Calculated properties

- Na2CoCrO4 in No. 164: GGA-PBE net spin moment 0.4 μB/atom
- Mn2NF in No. 166: LAK (remark: not the ground state; doubtful: it includes the strain energy of another functional's geometry) ΔHf -0.7 eV/atom
- InGaAlSb3 in No. 156: r²SCAN theoretical Eg 0.2 eV
- V3W4N7 in No. 156, +0.8% uniaxial strain along [0001]: r²SCAN volume per atom 10 Å^3/atom
- Sc2Se2Te, sheet, +3.6% biaxial strain in its plane: GGA-PBEsol conduction band minimum below the vacuum level 4.6 eV
- CuSn3 in No. 12, at 2 GPa: PET-OMat-S (machine-learned potential) (remark: doubtful: it relaxed to a cell whose proportions differ from the given one's by over 8%) volume per atom 23 Å^3/atom
- TaWS4 in P-6m2: rVV10 elastic tensor component C33 60.36 GPa, elastic tensor component C44 10.09 GPa, Poisson's ratio from the Hill-averaged bulk and shear moduli 0.269
- TiWCN in No. 143, at 5 GPa: GGA-PBE unit-cell parameter a 5.118 Å, c-axis lattice parameter 5.681 Å, ρ 9.963 g cm⁻³, average nearest-neighbor distance 2.034 Å, shortest center-to-vertex distance in the Ti coordination polyhedron 2.123 Å, longest Ti bond length in the first coordination shell 2.154 Å
- ordered PtGe0.5Si0.5 in No. 26, -4.5% uniaxial strain along [010]: PET-OMat-S (machine-learned potential) ΔE vs. the undeformed cell 15.30 meV per atom, tension-positive uniaxial stress -6.680 GPa
- MgSiN2 in No. 160, on the lattice of MgGeN2: GGA-PBEsol average electron effective mass 0.22 m₀
- HfWN2 in P-6m2, -3% uniaxial strain along [1-100]: r²SCAN volume per atom 11 Å^3/atom
- Au4PO4Br in No. 12: GGA-PBEsol (remark: doubtful) b-axis lattice constant 3.515 Å, average nearest-neighbor distance 2.168 Å